r2SCAN+rVV10 predicts that Si(111) on top of OsSb2(010) has a shortest distance across of 2.35 Å.

r2SCAN+rVV10 predicts that HgIn(01-12) on top of Ba3W2O9(01-12) has a shortest distance across of 2.45 Å and an interface dipole of 0.73 eV.

r2SCAN+rVV10 gives ErSb(100) on top of cubic HfO2(111) a shortest distance across of 2.18 Å and an interface dipole of 0.52 eV.

r2SCAN+rVV10 gives Cu3Sn(001) on top of LaSF(001) a shortest distance across of 2.37 Å and an interface dipole of -0.05 eV.

r2SCAN+rVV10 predicts that NiSb2(010) on top of TiNb3O6(10-11) has a shortest distance across of 2.09 Å and an interface dipole of 0.22 eV.

r2SCAN+rVV10 predicts that Ta2GaC(0001) on top of cubic PbTiO3(100) has a shortest distance across of 2.03 Å and an interface dipole of 1.33 eV.

r2SCAN+rVV10 gives Lu(0001) on top of Dy2O3(110) a shortest distance across of 2.07 Å and an interface dipole of 2.38 eV.

r2SCAN+rVV10 predicts that PtSi(011) on top of BaZnO2(10-10) has a shortest distance across of 1.65 Å and an interface dipole of 2.99 eV.

r2SCAN+rVV10 gives PdGa(100) on top of AlGaN2(010) [wurtzite (10-10)] a shortest distance across of 1.97 Å and an interface dipole of -0.06 eV.

r2SCAN+rVV10 predicts that TaNi3(010) on top of hexagonal CdS(10-10) has a shortest distance across of 2.18 Å and an interface dipole of 0.06 eV.

r2SCAN+rVV10 predicts that SrPd2(100) on top of K2Se3(010) has a shortest distance across of 2.48 Å and an interface dipole of -1.57 eV.

r2SCAN+rVV10 gives WTe2(001) on top of CuGaTe2(103) a shortest distance across of 2.60 Å and an interface dipole of -0.17 eV.